With PBEsol, we obtain for Y2NiGe2 (C2/m) a mean interatomic distance between germanium and its 2 nearest neighbouring atoms of 2.466 Å.